DFT results

Q: What does a learned potential, on a structure that the potential relaxed and DFT didn't give for Na2Ba3ZrP2O8F6 in R-3?
A: The volume after relaxation with a machine-learning interatomic potential instead of DFT is 15.98 Å^3/atom, the E_f (MLIP energy and geometry, not DFT-relaxed) is -3.344 eV/atom and the MLP-predicted formation energy with respect to competing phases for a structure relaxed by the MLP only, without DFT is 90 meV atom⁻¹.